NbAlPb₂O₆ (space group Fm-3m), +2.4% shear strain between [001] and [110] by SevenNet-l3i5 (machine-learned potential) -> strain-induced change in total energy 2.033 meV atom⁻¹, shear component of the stress tensor 2.168 GPa